[RPBE] Si_2O≡Si dangling bond near the Si(001)/SiO2 interface, 1.2 Å into the Si from interface 1, total charge 0, reaction: Si• + HCl → Si-Cl + H (remark: one path at one site in one model; the released atom ends up bonded, not free; an end point may not be fully relaxed; the path dips below its start; not checked against measurements): energy of the initial state relative to the neutral dangling bond alone and HCl in the gas = 1.10 eV
[HISS] a Si dangling bond (backed by three O) near the interface of SiO2 on Si0.75Ge0.25(001) strained to Si, 3.6 Å into the amorphous SiO2 from interface 2, total charge 0, reaction: Si• + HCl → Si-Cl + H (remark: one path at one site in one model; the released atom ends up bonded, not free; an end point may not be fully relaxed; not checked against measurements): energy of the initial state relative to the neutral dangling bond alone and HCl in the gas = -0.04 eV, energy of the transition state relative to the neutral dangling bond alone and HCl in the gas = 0.39 eV, energy of the final state relative to the neutral dangling bond alone and HCl in the gas = -1.44 eV, reaction energy from separated reactants to separated products = -0.46 eV